Calculated properties

Ca3Pt7Al2 (space group R-3m) by r²SCAN => principal component of the electric field gradient at the aluminum site -3.23 ×10²¹ V/m², Al quadrupolar asymmetry parameter ηQ 0.00, Al quadrupolar coupling magnitude 11.5 MHz, Al NQR frequency ν_NQR (highest line) 3.44 MHz
monoclinic KCu4MgV3O13 (space group P21/m, no. 11) by r2SCAN+U => principal component of the electric field gradient at the potassium site -0.79 ×10²¹ V/m², K quadrupolar asymmetry parameter ηQ 0.52, K quadrupolar coupling magnitude 1.16 MHz, K NQR frequency ν_NQR (highest line) 0.605 MHz, principal component of the electric field gradient at the magnesium site 1.29 ×10²¹ V/m², Mg quadrupolar asymmetry parameter ηQ 0.83
rhombohedral BaPb3I8 (space group R-3m, no. 166) by r2SCAN+rVV10 => principal component of the electric field gradient at the barium site -2.21 ×10²¹ V/m², Ba quadrupolar asymmetry parameter ηQ 0.00, Ba quadrupolar coupling magnitude 12.6 MHz, Ba NQR frequency ν_NQR (highest line) 6.30 MHz
tetragonal MnPd5Zn2 (space group I4/mmm, no. 139) by r²SCAN => principal component of the electric field gradient at the manganese site -0.03 ×10²¹ V/m², principal component of the electric field gradient at the zinc site -0.98 ×10²¹ V/m², Zn quadrupolar asymmetry parameter ηQ 0.00, Zn quadrupolar coupling magnitude 2.89 MHz, Zn NQR frequency ν_NQR (highest line) 0.867 MHz
monoclinic VFe3Co2 (space group C2/m, no. 12) by r²SCAN => principal component of the electric field gradient at the vanadium site 1.20 ×10²¹ V/m², V quadrupolar asymmetry parameter ηQ 0.57, V quadrupolar coupling magnitude 1.51 MHz, V NQR frequency ν_NQR (highest line) 0.313 MHz
Ba2TeS (space group P63/mmc) by r2SCAN+rVV10 => principal component of the electric field gradient at the barium site -0.24 ×10²¹ V/m², Ba quadrupolar asymmetry parameter ηQ 0.00, Ba quadrupolar coupling magnitude 1.36 MHz, Ba NQR frequency ν_NQR (highest line) 0.681 MHz, principal component of the electric field gradient at the tellurium site 5.61 ×10²¹ V/m², Te quadrupolar asymmetry parameter ηQ 0.00
monoclinic RbTlCuBr4 (space group P21, no. 4) by r2SCAN+U+rVV10 => principal component of the electric field gradient at the copper site -14.2 ×10²¹ V/m², Cu quadrupolar asymmetry parameter ηQ 0.15, Cu quadrupolar coupling magnitude 75.6 MHz, Cu NQR frequency ν_NQR (highest line) 38.0 MHz
orthorhombic CsScNpS5 (space group Cmcm, no. 63) by r2SCAN+rVV10 => principal component of the electric field gradient at the cesium site 5.97 ×10²¹ V/m², Cs quadrupolar asymmetry parameter ηQ 0.11, Cs quadrupolar coupling magnitude 0.495 MHz, Cs NQR frequency ν_NQR (highest line) 0.106 MHz, principal component of the electric field gradient at the scandium site -1.36 ×10²¹ V/m², Sc quadrupolar asymmetry parameter ηQ 0.70
cubic Rb3TaTe4 (space group I-43m, no. 217) by r2SCAN+rVV10 => principal component of the electric field gradient at the rubidium site -5.32 ×10²¹ V/m², Rb quadrupolar asymmetry parameter ηQ 0.00, Rb quadrupolar coupling magnitude 17.2 MHz, Rb NQR frequency ν_NQR (highest line) 8.58 MHz, principal component of the electric field gradient at the tantalum site 0.00 ×10²¹ V/m², principal component of the electric field gradient at the tellurium site 3.67 ×10²¹ V/m²
tetragonal Sc5Co2Bi (space group I4/mcm, no. 140) by r²SCAN => principal component of the electric field gradient at the cobalt site 4.58 ×10²¹ V/m², Co quadrupolar asymmetry parameter ηQ 0.06, Co quadrupolar coupling magnitude 46.5 MHz, Co NQR frequency ν_NQR (highest line) 9.96 MHz, principal component of the electric field gradient at the bismuth site 14.3 ×10²¹ V/m², Bi quadrupolar asymmetry parameter ηQ 0.50
orthorhombic BaMoO3 (space group C2221, no. 20) by r2SCAN+U => principal component of the electric field gradient at the molybdenum site -8.84 ×10²¹ V/m², Mo quadrupolar asymmetry parameter ηQ 0.63, Mo quadrupolar coupling magnitude 4.70 MHz, Mo NQR frequency ν_NQR (highest line) 1.32 MHz
tetragonal Y5Pd2Au (space group I4/mcm, no. 140) by r²SCAN => principal component of the electric field gradient at the palladium site -6.41 ×10²¹ V/m², Pd quadrupolar asymmetry parameter ηQ 0.01, Pd quadrupolar coupling magnitude 102 MHz, Pd NQR frequency ν_NQR (highest line) 30.7 MHz
tetragonal Ca2LaAg2 (space group P4/mbm, no. 127) by r²SCAN => principal component of the electric field gradient at the calcium site 1.67 ×10²¹ V/m², Ca quadrupolar asymmetry parameter ηQ 0.74, Ca quadrupolar coupling magnitude 1.65 MHz, Ca NQR frequency ν_NQR (highest line) 0.333 MHz, principal component of the electric field gradient at the lanthanum site 3.12 ×10²¹ V/m², La quadrupolar asymmetry parameter ηQ 0.00
rhombohedral LaPd4In2Al (space group R-3m, no. 166) by r²SCAN => principal component of the electric field gradient at the lanthanum site -5.34 ×10²¹ V/m², La quadrupolar asymmetry parameter ηQ 0.00, La quadrupolar coupling magnitude 26.6 MHz, La NQR frequency ν_NQR (highest line) 5.70 MHz, principal component of the electric field gradient at the indium site 6.62 ×10²¹ V/m², In quadrupolar asymmetry parameter ηQ 0.00
monoclinic MgGa2TeS6 (space group C2/c, no. 15) by r²SCAN => principal component of the electric field gradient at the magnesium site -0.80 ×10²¹ V/m², Mg quadrupolar asymmetry parameter ηQ 0.25, Mg quadrupolar coupling magnitude 3.83 MHz, Mg NQR frequency ν_NQR (highest line) 1.14 MHz, principal component of the electric field gradient at the gallium site 5.63 ×10²¹ V/m², Ga quadrupolar asymmetry parameter ηQ 0.32
Ag6CuF8 (space group C2/m) by r2SCAN+U => principal component of the electric field gradient at the copper site -22.5 ×10²¹ V/m², Cu quadrupolar asymmetry parameter ηQ 0.05, Cu quadrupolar coupling magnitude 120 MHz, Cu NQR frequency ν_NQR (highest line) 59.9 MHz
triclinic CaAgF6 (space group P-1, no. 2) by r²SCAN => principal component of the electric field gradient at the silver site -14.5 ×10²¹ V/m², Ag quadrupolar asymmetry parameter ηQ 0.24, principal component of the electric field gradient at the calcium site -0.90 ×10²¹ V/m², Ca quadrupolar asymmetry parameter ηQ 0.67, Ca quadrupolar coupling magnitude 0.886 MHz, Ca NQR frequency ν_NQR (highest line) 0.181 MHz
Ba3CaGa4 (space group C2/m) by r²SCAN => principal component of the electric field gradient at the calcium site -5.45 ×10²¹ V/m², Ca quadrupolar asymmetry parameter ηQ 0.82, Ca quadrupolar coupling magnitude 5.37 MHz, Ca NQR frequency ν_NQR (highest line) 1.07 MHz, principal component of the electric field gradient at the gallium site -4.66 ×10²¹ V/m², Ga quadrupolar asymmetry parameter ηQ 0.43
tetragonal Cu3CrS4 (space group I-42m, no. 121) by r²SCAN => principal component of the electric field gradient at the chromium site -0.13 ×10²¹ V/m², Cr quadrupolar asymmetry parameter ηQ 0.00, Cr quadrupolar coupling magnitude 0.460 MHz, Cr NQR frequency ν_NQR (highest line) 0.230 MHz, principal component of the electric field gradient at the sulfur site 0.68 ×10²¹ V/m², S quadrupolar asymmetry parameter ηQ 0.25
NaTlGeO4 (space group Pnma) by r²SCAN => principal component of the electric field gradient at the germanium site -4.89 ×10²¹ V/m², Ge quadrupolar asymmetry parameter ηQ 0.67, Ge quadrupolar coupling magnitude 23.2 MHz, Ge NQR frequency ν_NQR (highest line) 3.72 MHz
monoclinic BiAlGeO5 (space group C2/c, no. 15) by r²SCAN => principal component of the electric field gradient at the bismuth site -61.4 ×10²¹ V/m², Bi quadrupolar asymmetry parameter ηQ 0.47, Bi quadrupolar coupling magnitude 627 MHz, Bi NQR frequency ν_NQR (highest line) 103 MHz, principal component of the electric field gradient at the aluminum site -3.67 ×10²¹ V/m², Al quadrupolar asymmetry parameter ηQ 0.37
orthorhombic Ba2CuGe2Si (space group Fmmm, no. 69) by r²SCAN => principal component of the electric field gradient at the copper site 6.62 ×10²¹ V/m², Cu quadrupolar asymmetry parameter ηQ 0.17, Cu quadrupolar coupling magnitude 35.2 MHz, Cu NQR frequency ν_NQR (highest line) 17.7 MHz, principal component of the electric field gradient at the germanium site 6.53 ×10²¹ V/m², Ge quadrupolar asymmetry parameter ηQ 0.24
Bi2O2Se (space group C2/c) by r2SCAN+rVV10 => principal component of the electric field gradient at the bismuth site -26.4 ×10²¹ V/m², Bi quadrupolar asymmetry parameter ηQ 0.35, Bi quadrupolar coupling magnitude 270 MHz, Bi NQR frequency ν_NQR (highest line) 44.5 MHz, principal component of the electric field gradient at the oxygen site -5.82 ×10²¹ V/m², O quadrupolar asymmetry parameter ηQ 0.32
monoclinic BaSr2CoF8 (space group P2/m, no. 10) by r2SCAN+U => principal component of the electric field gradient at the barium site 6.05 ×10²¹ V/m², Ba quadrupolar asymmetry parameter ηQ 0.57, Ba quadrupolar coupling magnitude 34.5 MHz, Ba NQR frequency ν_NQR (highest line) 18.2 MHz, principal component of the electric field gradient at the strontium site 3.01 ×10²¹ V/m², Sr quadrupolar asymmetry parameter ηQ 0.08